Calculated properties

NaIn2 (P6/mmm)
functional: PBE+D3
remark: doubtful: it includes the strain energy of another functional's geometry
formation energy: -0.20 eV per atom

HfSnO4 (Cmmm)
functional: PBEsol
formation energy: -2.70 eV per atom

C49 TiSi2 (Cmcm), (001) surface, 3.6 Å film
functional: PBE
remark: doubtful
D(E) averaged from about 0.2 eV below to about 0.2 eV above EF: 0.702 states/eV per atom

Sb6Se2Te7 (C2/m), atomically thin sheet, 2 monolayers
functional: r²SCAN+rVV10
electron affinity (EA): 4.40 eV

H5As3O10 (P-1), neutral point defect V_H (site 1 of 3), 36-atom supercell
functional: LDA
net spin magnetisation per cell: 1 Bohr magnetons
highest spin magnetic moment among all atomic sites: 0.661 Bohr magnetons

Pd, (001) slab, ≈10 Å thick, Pd → Ir substitution at the outermost Pd sites
functional: PBE
D(E) averaged from about 0.2 eV below to about 0.2 eV above EF: 1.645 states/eV per atom

Al2NP (P3m1), (11-20) surface, 7.0 Å film
functional: HSE06
E_vac − E_VBM: 5.81 eV

NbZrO4 (P-4m2), In substituting for Nb, under -2.4% of biaxial strain in the (001) plane, 1 in 4
functional: PBEsol
remark: doubtful
D(E) averaged from about 0.4 eV below to about 0.4 eV above EF: 0.287 states/eV per atom

PbSnSSe(11-20) (R3m), 6.3 Å thin film
functional: WC
calculated band gap Eg: 0.32 eV

LiSbO3(11-20) (R-3), 7.8 Å thin film
functional: r2SCAN
average distance from each atom to its closest neighbor: 1.947 Å
extent of the slab's atomic coordinates along the surface normal: 7.266 Å
minimum atomic pair distance r_min: 1.863 Å

Ge2Si (I-4m2), (100) surface, 8.0 Å film, hydrogen-capped
functional: revPBE
remark: doubtful: it includes the strain energy of another functional's geometry
excess energy per unit surface area vs. the bulk and free H2 molecules: 0.238 J/m²

LaB6(110) (Pm-3m), 14.7 Å thin film
functional: PBE
D(E) averaged from about 0.2 eV below to about 0.2 eV above EF: 0.210 states/eV per atom

In3Ga3PAs5 (Pmm2), neutral As vacancy (site 2 of 3), 24-atom cell, from the pure elements
functional: PBEsol
defect formation enthalpy ΔHf: 2.47 eV

GeSi2 (C2/c)
functional: PET-OMat-S (machine-learned potential)
formation energy: 0.02 eV per atom

Ti3Pt3Ge2Si(11-20) (P3m1), 6.3 Å thin film
functional: PBE
E_vac − EF: 4.26 eV

Sr2ZrSnO6 (I4/m), point defect Bi_Sr, 1 in every 6 substituted
functional: PET-OMat-S+D3(BJ) (machine-learned potential)
substitution energy: 5.58 eV